B2 CoGa (Pm-3m, No. 221) by r²SCAN => first moment of the normalized cobalt partial phonon density of states 197 cm-1, first moment of the normalized gallium partial phonon density of states 191 cm-1
Ba<sub>5</sub>TeS<sub>4</sub> (C2/m, No. 12) by r2SCAN+rVV10 and r2SCAN => wavenumber of the most intense infrared band 150 cm-1, IR intensity of the most intense mode 811 km/mol, IR intensity summed over all modes 3333 km/mol, max. polar LO freq. 242 cm-1
NbO<sub>2</sub>I (Pnma, No. 62), mobile holes (h⁺) by r2SCAN + SOC (remark: The undoped crystal's own electrons and holes change the coefficient by 10 μV/K or more up to 10¹⁸ per cm³ at 900 K, and the second set's often at heavier doping and lower temperature too. Those values hang on the gap, and on giving electrons and holes the same relaxation time. r2SCAN usually makes a gap too narrow. HSE06 gives these bands a gap of 1.67 eV) => S (600 K, doping 1e+18 cm⁻³) 682 μV/K, S (600 K, doping 1e+19 cm⁻³) 484 μV/K, S (600 K, doping 1e+20 cm⁻³) 289 μV/K, S (600 K, doping 1e+21 cm⁻³) 115 μV/K
ordered ZnTe<sub>0.2</sub>Se<sub>0.8</sub> (I-4m2, No. 119) by r²SCAN (remark: signs depend on the cell's orientation) => electronic term of the EO tensor element r<sub>51</sub> 2.49 pm/V, electronic term of the EO tensor element r<sub>13</sub> 2.48 pm/V
Sr<sub>2</sub>Bi<sub>2</sub>O<sub>5</sub> (Pnma, No. 62) by HSE => electronic dielectric constant 3.94, refractive index (RI) 1.98, linear birefringence 0.153, reflectance R (hν < E<sub>g</sub>) 0.109, electronic polarizability volume 20.2 Å³ per formula unit
Mg<sub>3</sub>Se<sub>2</sub>S (Cc, No. 9), mobile holes (h⁺) by r2SCAN + SOC => S (600 K, doping 1e+18 cm⁻³) 733 μV/K, S (600 K, doping 1e+19 cm⁻³) 535 μV/K, S (600 K, doping 1e+20 cm⁻³) 339 μV/K, S (600 K, doping 1e+21 cm⁻³) 154 μV/K
NdNiSi<sub>2</sub> (Cmcm, No. 63) by r²SCAN => Drude plasma frequency in the a direction 4.9 eV, ħω_p,b 3.6 eV, ω<sub>p</sub> (E ∥ c) 5.3 eV
BiPdSe (P213) by PBEsol + SOC => root-mean-square Fermi velocity 0.39 ×10⁶ m/s, logarithmic average phonon frequency ω<sub>log</sub> 11 meV, coupling-weighted RMS phonon energy 14 meV, Eliashberg function moment 2∫ω α²F(ω) dω 79 meV², phonon energy at which the cumulative electron-phonon coupling λ(ω) reaches half its total 13 meV, phonon cutoff energy 22 meV
scandium oxychloride (Pmmn, No. 59), mobile holes (h⁺) by HSE06 + SOC => S (300 K, doping 1e+18 cm⁻³) 693 μV/K, S (300 K, doping 1e+19 cm⁻³) 495 μV/K, S (300 K, doping 1e+20 cm⁻³) 304 μV/K, S (300 K, doping 1e+21 cm⁻³) 136 μV/K
nickel hydrogencyanamide (Pnnm, No. 58) by r²SCAN => Ni root mean square displacement (1D RMSD) at 298 K 0.096 angstrom, C root mean square displacement (1D RMSD) at 298 K 0.102 angstrom, N root mean square displacement (1D RMSD) at 298 K 0.114 angstrom, H root mean square displacement (1D RMSD) at 298 K 0.166 angstrom
tricadmium silicate (P4/nmm, No. 129) by r²SCAN (remark: without LO-TO splitting) => highest phonon wavenumber at q = 0 (without LO–TO splitting) 952 cm-1
SmRuAsO (P4/nmm) by r²SCAN => formation energy from the elements -2.05 eV/atom